Calculated properties

compound; symmetry; functional; result
orthorhombic B2 Rh1 Ru2 Y1; Cmmm, no. 65; r²SCAN; "ρ_calc 8.81 g/cm3; decomposition energy ΔEd (compound minus competing phases) 4 meV atom⁻¹; cohesive energy Ec 6.37 eV per atom; DOS(EF) 0.52 per eV per atom"
orthorhombic Al1 B2 Be1; Cmcm, no. 63; r²SCAN+rVV10; formation enthalpy 0.00 eV per atom